Simulation summary

Calculations on Pd_i at the undissociated 60° dislocation core in cubic Si [Fd-3m] (Burgers vector 1/2⟨110⟩, line along ⟨110⟩, glide plane (111), core structure: glide set, with a 5/7 ring and its core atoms paired along the line, one defect per 15.4 Å of line) with HSE06 on r2SCAN geometries (remark: the same calculation in r2SCAN missed its lab check) yield an E_b to the dislocation (E_b > 0 attractive), E_F − E_VBM = 0.23 eV of 0.96 eV and an E_b to the dislocation (E_b > 0 attractive), E_F − E_VBM = 0.73 eV of 0.96 eV. Calculations on Si_i at the Si core of the Lomer edge dislocation in cubic SiC [F-43m] (Burgers vector 1/2⟨110⟩, line along ⟨110⟩, glide plane (001), core structure: 5/7 ring, one defect per 12.3 Å of line) with DFT (r2SCAN) (remark: this method missed its lab check in Si; an electronic state is unsure; the crystal between the cell's cores is strongly sheared) yield a segregation energy from the bulk (charge state +3) to the dislocation core (charge state +1), Fermi level at mid-gap, sign chosen so that positive means attraction of 6.24 eV, a binding energy to the dislocation in charge state +2 (positive = attractive) of 6.13 eV, a binding energy to the dislocation in charge state +1 (positive = attractive) of 7.29 eV and a binding energy to the dislocation in charge state 0 (positive = attractive) of 7.68 eV.